Calculated properties

Compound, Symmetry, Case, Functional, Remark, Result
bare C54-phase TiSi2(001), -, "C atom (bonded to H, 2 C and Mg, and to Ti of the surface) of intact adsorbed MgCp2, surface coverage 0.64 nm⁻²", RPBE ΔSCF on r²SCAN+rVV10 geometries, "not checked against measurements; the thin slab distorts; the surface is metastable, as it has a lower form; partly dissociated, with a bond stretched by over 18%", "core-level C 1s binding-energy shift (relative to C bonded to H, 2 C and Mg in gaseous MgCp2, after adding the adsorbate-free surface's work function) -1.82 eV"
SiIN(C(CH3)(NCH(CH3)2))(CH(CH3)2) adsorbed on Ni-terminated δ-Ni2Si(100) (axes b < a < c), -, -, rev-vdW-DF2, -, N-Si bond length of the adsorbed species 1.78 Å; Si-I bond length of the adsorbed species 2.86 Å
two-atom system of uncharged Rb and I in free space, -, "lowest state found, referenced to the free atoms", scalar-relativistic Hartree-Fock, not checked against measurements, E_int at R = 1.3 Å 90.69 eV; E_int at R = 1.4 Å 65.18 eV; E_int at R = 1.5 Å 47.09 eV; E_int at R = 1.6 Å 34.52 eV; E_int at R = 1.8 Å 18.84 eV; E_int at R = 2 Å 9.519 eV
non-crystalline Al2O3, -, "reaction Al-O + HCl → Al-Cl + H-O of one molecule with one Al-O bond, a single typical 1.79 Å bond between the attacked Al (bound to 4 O) and the leaving O (bound to 3 Al, angles to the bond 125° and 134°)", r²SCAN+rVV10, a learned potential made the glass; other bonds change too; the molecule falls apart with no barrier, ZPE correction to the reaction energy (from the gas-phase molecule and pristine glass) 0.18 eV
RhCl(CO)2* → RhCl(CO)* + CO* on NH/Rh(111) (NH precoverage = 4.0 nm⁻²), -, lateral cell area: 1.01 nm², harmonic transition-state theory on rev-vdW-DF2, "this method missed its lab check on clean surfaces' barriers; the barrier may be too high, as the path starts above the reactants' lowest state; the layer rearranges into a higher form than its reference, and a lower one may exist; the saddle is mainly another motion than the bond's breaking; may be too fast, as any rise to the separated fragments isn't counted", "decadic logarithm of the forward rate coefficient in s⁻¹ at 200 °C 8.6; decadic logarithm of the forward rate coefficient in s⁻¹ at 300 °C 9.4; decadic logarithm of the forward rate coefficient in s⁻¹ at 400 °C 9.9; log10 of the reactive sticking coefficient at 300 °C, neglecting site blocking by the layer 0.0"
the reaction Ru(acac)2(CO)2* → Ru(CH3C(O)CC(CH3)O)(acac)(CO)2* + H* on Ru/Si-terminated CsCl-type RuSi(110), -, acac: acetylacetonate, optB88-vdW//rev-vdW-DF2, the same calculation in rev-vdW-DF2 missed its lab check, Ea from the adsorbed reactant 1.07 eV; ETS relative to the gas-phase reactant 0.00 eV
gas-phase ion-pair formation e⁻ + In(vinyl) → In⁺ + C2H3⁻ + e⁻, -, -, ωB97M-V//ωB97X-D3(BJ), not checked against measurements, thermochemical threshold Eth(0 K) 7.64 eV
Ni4B3, Pnma, -, rev-vdW-DF2, not checked against measurements, heat of formation at 298 K from harmonic phonons -0.291 eV/atom
bilayer of MoSSe (Se-Mo-S from the bottom) on MoSSe (S-Mo-Se from the bottom) in AbA CbC stacking, -, "stacking notation starts at the bottom, capitals mark anions", optB86b-vdW, not checked against measurements; sensitive to the choice of valence shells, ΔE relative to AbA BaB stacking 27.36 meV per unit cell; interlayer gap Δz between the interfacial atomic planes 3.349 Å
α-quartz silicon(IV) oxide, P3221, "germanium at the silicon position neighboring nitrogen at the oxygen position, charge +1, spin 1, about C1 symmetry, nucleus: O with 1 Si at 1.63 Å and 1 Ge at 1.70 Å, 2.89 Å from the atom with the most spin", r²SCAN on HSE06 geometries, in a test radical the isotropic part was over 25% off the all-electron value, ¹⁷O isotropic hyperfine coupling constant -0.04 MHz; ¹⁷O anisotropic hfi parameter (A∥ − a)/2 -2.29 MHz
gas-phase dissociative ionization e⁻ + GaEtCl2 → GaEtCl + Cl⁺ + 2 e⁻, -, -, CCSD(T)//ωB97X-D3(BJ), not checked against measurements, thermochemical threshold Eth(0 K) 17.29 eV
Al/Ir-terminated IrAl(110) with adsorbed CH3CHCHC(CH3)O, -, -, r²SCAN+rVV10//rev-vdW-DF2, the same calculation in rev-vdW-DF2 missed its lab check, "ΔE_ads (negative for stable adsorption) -2.16 eV; formation energy E_f with respect to gaseous CH4, H2O and H2 3.92 eV"
non-crystalline Si2N2O, -, "reaction Si-N + HF → Si-F + H-N of one molecule with one Si-N bond, a single typical 1.75 Å bond between the attacked Si (bound to 4 N) and the leaving N (bound to 3 Si, angles to the bond 109° and 121°)", r²SCAN+rVV10, this method missed its lab check on reaction energies; a learned potential made the glass; the attacked bond doesn't fully break, "reaction free energy ΔG (T = 25 °C, p = 1 bar for each gas) 0.71 eV; reaction free energy ΔG (T = 400 °C, p = 1 bar for each gas) 1.32 eV; reaction free energy ΔG (T = 900 °C, p = 1 bar for each gas) 2.12 eV"
"clean NiSi(010) (Pnma setting, b the shortest axis)", -, "Cl atom (in CH3Cl2Si; bonded to Si) of reacted SiMeCl3 (split into CH3Cl2Si (on Ni and Si) and Cl (on Si)), surface coverage 0.89 nm⁻²", r²SCAN+rVV10, "the thin slab distorts; the surface is metastable, as it has a lower form; other products may be lower", internuclear distance of the chlorine-silicon bond 2.06 Å; height relative to the topmost heavy atom of the surface before adsorption 3.1 Å
otherwise H-covered Si(110), -, "reaction CH3* + H* → CH4(g) (recombinative desorption) at two bonded surface atoms (Ge-CH3 and Ge-H), 1.25 nm² cell", rev-vdW-DF2//r²SCAN+rVV10, not checked against measurements, "energy of reaction to the separated products 0.78 eV; reaction energy ΔE before by-product desorption, products adsorbed 0.63 eV; product desorption energy 0.15 eV"
Ti(OMe)4 adsorbed on a free monolayer of MoS2, -, "coverage 0.72 per nm², intact", r²SCAN+rVV10, -, "total Bader charge summed over the adsorbate atoms, net of nuclear charge 0.00 e; adsorption-induced vacuum level shift -0.66 eV"